First-principles data

Calculations on LiNbO3 (#161) (LiNbO3-type structure, in shear on (01-12) along [0-111], other stresses relaxed) with DFT-r2SCAN yield a separation of the niobium–oxygen neighbours most extended by the load when sheared to 15.8% strain of 2.442 Å, a separation of the niobium–oxygen neighbours most extended by the load when sheared to 16.6% strain of 2.481 Å, a separation of the niobium–oxygen neighbours most extended by the load when sheared to 17.5% strain of 2.531 Å, a separation of the niobium–oxygen neighbours most extended by the load when sheared to 17.9% strain of 2.566 Å, a separation of the niobium–oxygen neighbours most extended by the load when sheared to 18.4% strain of 2.611 Å and a separation of the niobium–oxygen neighbours most extended by the load when sheared to 19.2% strain of 2.722 Å.